First-principles data

Compound; Space group; Case; Method; Remark; Result
Ti3W4; R-3m; (0001) surface plane, 12.7 Å slab; GGA-PBEsol; -; surface energy 3.4 J/m²
Cu14ZnSn; Amm2; neutral copper-site vacancy (V_Cu) (site 5 of 7), 48 atoms per supercell, pure elements as reference; GGA-PBEsol; -; defect formation energy 1.4 eV
Ti6In2N; -; slab model of the (111) surface, around 10 Å in thickness, indices relative to the ordered structure's axes, outermost In exchanged for Sc; GGA-PBEsol; -; "mean distance to the nearest neighbour 2.245 Å; height between the outermost atoms 7.983 Å; distance from a replaced site to the nearest atom of the rest of the film 2.964 Å"
Hf2ZrSe6; C2/m; two-dimensional structure, 2-layer stack; LDA; -; ionization potential 5.7 eV
Sc4Te5Se; C2; -; OFR2; doubtful: it includes the strain energy of another functional's geometry; energy of mixing from Sc2Te3 and Sc2Se3 in the R-3c structure 13.08 meV/atom
Ti3TaIn2; P4/mmm; (110) surface plane, 7.0 Å slab; WC; doubtful: it includes the strain energy of another functional's geometry; surface energy 1.8 J/m²
CoNi2Zn; R-3m; (10-10) surface plane, 3.6 Å slab; GGA-PBEsol; -; work function 4.9 eV
MgCd2SeTe2; Cm; neutral Se vacancy (next to 2 Cd and 2 Mg), 36-atom cell, from the pure elements; GGA-PBEsol; -; defect formation energy 3.2 eV
MgYAl4; Immm; (100) surface plane, 6.7 Å slab; r²SCAN; -; work function 4.2 eV
zincblende magnesium selenide; -; antimony atom occupying a selenium lattice site (Sb_Se), sublattice concentration 1/27; r²SCAN; -; "net spin moment of the cell 1 μB; largest spin moment on one atom 0.349 μB"
BaCa2Ni3Sn3Ge6; Fmm2; -; GGA-PBEsol; -; volume 20 Å³ per atom
TiPd2Sn; I4/mmm; -; GGA-PBEsol; -; energy of formation -0.7 eV per atom
B2 PdAl; -; cobalt atom occupying an aluminum lattice site (Co_Al), sublattice concentration 1/16; r²SCAN+rVV10; doubtful; substitution energy 1.5 eV
AuCu2GaS4; I-42m; neutral interstitial sulfur (S_i), 32-atom simulation cell; r²SCAN; -; largest shift of a host atom 0.856 Å
Mn6Co5Ni; Immm; (001) surface plane, 18.0 Å slab; HSE; -; theoretical band gap 0.0 eV
ScGa5Al2N8; Cm; -; DD-r²SCANH; -; "theoretical widest gap near the Fermi level 4.296 eV; theoretical gap between filled and empty levels 4.296 eV"
tetragonal antiperovskite Li2HOCl; -; two-dimensional structure, 2-layer stack; HSE06+D3(BJ); -; theoretical band gap 1.2 eV
In2Al5P4Sb3; Cm; neutral phosphorus antisite on the antimony site (P_Sb) (next to 3 Al and 1 In), 70-atom simulation cell; r²SCAN; -; "mean outward shift of the defect site's first shell of neighbours -0.210 Å; largest shift of a host atom 0.220 Å"
Ni5Zn2As; I4/mmm; (100) surface plane, 9.0 Å slab; LDA; -; theoretical band gap 0.0 eV
Ag2MnSbSe4; Pmn21; neutral silver-site vacancy (V_Ag), 32-atom simulation cell; GGA-PBEsol; -; "density of states within about 0.4 eV of the Fermi level 0.356 states/eV per atom; spin polarisation near the Fermi level 74.38 %; net spin moment of the cell 15 μB; largest spin moment on one atom 3.611 μB"
Ta2Te5Se3; Pm; -; HSE; -; theoretical band gap 0.0 eV
ZrTiN2; I41/amd; (001) surface plane, 6.6 Å slab; SCAN+rVV10; -; work function 2.5 eV
copper germanium telluride; Fdd2; neutral copper-site vacancy (V_Cu) (site 2 of 3), 24 atoms per supercell, pure elements as reference; GGA-PBEsol; -; defect formation energy 0.3 eV
La2AgSn2; P4/mbm; -; PET-OMat-S (machine-learned potential); without LO-TO splitting; top optical phonon 159 cm⁻¹
Ta2NbIn2S6; C2; chlorine atom occupying a sulfur lattice site (Cl_S), sublattice concentration 1/18; GGA-PBEsol; -; density of states within about 0.4 eV of the Fermi level 0.215 states/eV per atom
BeCu2I4; I-42m; Mg substituting for Cu, 1 in 10; DD-r²SCANH; -; "theoretical widest gap near the Fermi level 2.698 eV; theoretical gap between filled and empty levels 1.350 eV; net spin moment of the cell 1 μB; largest spin moment on one atom 0.432 μB"
BaPbHf2O6; Amm2; neutral oxygen-site vacancy (V_O) (2-fold site), 30 atoms per supercell, pure elements as reference; GGA-PBEsol; -; defect formation energy 5.2 eV
Ta10Ge5Si; F222; zirconium atom occupying a tantalum lattice site (Zr_Ta) (4-fold site), sublattice concentration 1/20; MACE-MPA-0 (machine-learned potential); -; substitution energy 0.0 eV
ZrIrCoZn; F-43m; -; r²SCAN; -; "lattice constant a 6.173 Å; density 11.52 g/cm³; mean distance to the nearest neighbour 2.673 Å; shortest distance between two atoms 2.673 Å"
copper thiophosphate; Pmn21; palladium atom occupying a copper lattice site (Pd_Cu) (site 1 of 2), sublattice concentration 1/12; LDA; doubtful: the moment doesn't fit the electron count, so bands are partly filled on this k-mesh; "net spin moment of the cell 0.727 μB; largest spin moment on one atom 0.234 μB"
Fe2Nb2O7; C2/m; (010) surface plane, 4.0 Å slab; PBEsol+DMFT; -; "largest lasting moment of a d shell in the paramagnet 3.825 μB; largest instantaneous moment of a d shell 3.853 μB"
In3Ga2P4Sb; R3m; (11-20) surface plane, 8.2 Å slab; vdW-DF3-opt2; -; ionization potential 5.2 eV